Calculated properties

| crystal | symmetry | case | theory | remark | result |
|---|---|---|---|---|---|
| 4H-SiC | P6₃mc | P(Si)–Nᵢ center, 4H polytype, charge 0, on the Si site with 4 C at 1.89 to 1.90 Å | r2SCAN | such values missed their lab check | initial-state Si 2p core-level binding energy shift relative to the pristine crystal, averaged over 2 atoms at 3.1 Å from the defect center (higher value of 2 inequivalent site types at that distance) 0.26 eV; initial-state Si 2p core-level shift (CLS) in binding energy vs. pristine bulk, mean over 2 atoms 3.2 Å from the defect centre -0.14 eV; initial-state C 1s core-level shift (CLS) in binding energy vs. pristine bulk, mean over 2 atoms 3.2 Å from the defect centre -0.24 eV; initial-state Si 2p core-level binding energy shift relative to the pristine crystal for an atom 3.5 Å from the defect center 0.05 eV; initial-state Si 2p core-level binding energy shift relative to the pristine crystal for an atom 3.6 Å from the defect center 0.12 eV; initial-state C 1s core-level shift (CLS) in binding energy vs. pristine bulk, mean over 2 atoms 4.5 Å from the defect centre -0.32 eV |
| acetone adsorbed on W(110), with half a layer of O in threefold hollows (2×1) | - | coverage 0.88 per nm², intact | rev-vdW-DF2 | - | shortest bond from adsorbate O to surface W 2.18 Å |
| silicon (100) surface, 2×1 dimer reconstruction, with one chlorine atom on each dimer atom | - | reaction Cl* + BuSH → SBu* + HCl (BuSH = butanethiol), 1.18 nm² cell | r²SCAN+rVV10 | the saddle covers only part of the step | d_TS(H–Cl) of the bond formed in the reaction 2.41 Å; d_TS(S–Si) of the bond formed in the reaction 2.31 Å; Cl–Si separation at the saddle point for the bond that breaks 2.80 Å; H–S separation at the saddle point for the bond that breaks 1.35 Å; lower bound on ν_imag of the transition state 65 cm^-1; zero-point correction to the TS energy referenced to the separated reactants 0.05 eV |
| WOCl₄ on unpassivated, bare Ru(0001) | - | coverage 0.99 per nm², reacted: split into WOCl3 (on Ru) and Cl (on Ru), 1 W-Cl bond opened | rev-vdW-DF2 | the same calculation in r2SCAN+rVV10 missed its lab check | reaction energy for chemisorption from the gas, with reaction at the surface (negative = exothermic) -4.53 eV |
| O vacancy in a stack of amorphous HfO₂ sandwiched between W(110) electrodes, with an excess of 6.2 O per nm² | - | 7.9 Å from the electrode's outer plane at interface 1, in the amorphous HfO2, at a site bonded to 3 Hf, 8.8×10¹³ per cm² | LAK | one site in one model; only metastable here; not checked against measurements | E_f(E_F,electrode) relative to molecular O₂ 6.60 eV; energy change on transferring O from this site to an interstitial site within the gate metal (negative if favorable) 7.08 eV; interface segregation energy of O from this site, nearer interface (negative if favourable) 2.72 eV |
| Ga + Ba system (two neutral atoms in free space) | - | lowest electronic state found, relative to the separate atoms | scalar-relativistic PBE0 | not checked against measurements | interatomic potential at 1.3 Å 58.55 eV; interatomic potential at 1.4 Å 40.44 eV; interatomic potential at 1.5 Å 27.99 eV; interatomic potential at 1.6 Å 19.39 eV; interatomic potential at 1.8 Å 9.253 eV; interatomic potential at 2 Å 4.253 eV |
| the gas-phase insertion SiCl4 + SiF2 → SiCl3SiClF2 | - | - | transition-state theory with Eckart tunneling on ωB97M-V//ωB97X-D3(BJ) | this method missed its lab check on rates; may be far slower at low pressure | log10 of the high-pressure-limit rate constant (cm³ molecule⁻¹ s⁻¹) at 100 °C -25.4; log10 of the high-pressure-limit rate constant (cm³ molecule⁻¹ s⁻¹) at 200 °C -23.1; log10 of the high-pressure-limit rate constant (cm³ molecule⁻¹ s⁻¹) at 300 °C -21.5; log10 of the high-pressure-limit rate constant (cm³ molecule⁻¹ s⁻¹) at 400 °C -20.4 |
| B + Ir system (two neutral atoms in free space) | - | lowest electronic state found, head-on collision, by centre-of-mass energy | scalar-relativistic r²SCAN | not checked against measurements; lacks spin-orbit coupling, which matters here | turning-point distance for a collision energy of 1 eV 1.318 Å; turning-point distance for a collision energy of 3 eV 1.276 Å; turning-point distance for a collision energy of 10 eV 1.176 Å; turning-point distance for a collision energy of 30 eV 1.027 Å; turning-point distance for a collision energy of 100 eV 0.821 Å; turning-point distance for a collision energy of 300 eV 0.619 Å |